Simulation summary

According to HISS, the N_Ge–In_Ge complex in Ge-I (M_tot = 0 μ_B at q = 0, M_tot = 1 μ_B at q = -1) (remark: depends on the cell's size; such values missed their lab check) has a PL band width W(0 K) for electron capture by the 0 state of 0.05 eV and a FWHM at 0 K of the luminescence from hole capture by a centre of charge -1 of 0.06 eV. According to DD-PBE0 on HSE06 geometries, Hf on C's site in C (space group Fd-3m) (charge -1, spin 1/2, about D2d symmetry, nucleus: Hf with 12 C at 1.92 to 2.60 Å, part of the defect and with the most spin) has a spin density integrated over the atom's Voronoi cell of 0.378 electrons.